HSE predicts that the neutral O vacancy (V_O) (site 6 of 6) in Lu4Zr3O12 (P-1) (38-atom cell) has a theoretical maximum gap around the Fermi energy of 3.661 eV and a theoretical energy gap between occupied and unoccupied states of 2.007 eV.